| Formula | Space group | Method | net magnetic moment μ [μB per atom] |
|---|---|---|---|
| Ba2NiB6O12 | R-3 | PBEsol | 0.10 |